Calculated properties

1. hexagonal Pt₃LiB (space group P6̄2m, hexagonal), r2SCAN-relaxed structure: r²SCAN with spin–orbit coupling ρλ along the a axis at constant λ 30.9 ×10⁻¹⁶ Ω m², product of bulk resistivity and electron mean free path for current along c, with constant mean free path 6.55 ×10⁻¹⁶ Ω m², ρλ product (constant mean free path, from the direction-averaged conductivity) 13.8 ×10⁻¹⁶ Ω m²
2. Zr2Sb (space group I4/mmm), r2SCAN structure: LAK ρλ along the a axis at constant λ 14.1 ×10⁻¹⁶ Ω m², product of bulk resistivity and electron mean free path for current along c, with constant mean free path 32.6 ×10⁻¹⁶ Ω m², ρλ product (constant mean free path, from the direction-averaged conductivity) 17.4 ×10⁻¹⁶ Ω m²